the reaction CoH(PF3)3* → CoH(PF3)2* + PF3* on Si-terminated CoSi2(111); harmonic transition-state theory on r2SCAN+rVV10//rev-vdW-DF2 (remark: the same calculation in rev-vdW-DF2 missed its lab check on barriers); log10 of the forward rate constant in s⁻¹ (200 °C): 3.1; log10 of the forward rate constant in s⁻¹ (300 °C): 5.0; log10 of the forward rate constant in s⁻¹ (400 °C): 6.4; log10 of the backward rate constant in s⁻¹ (300 °C, per site at unit coverages): -7.0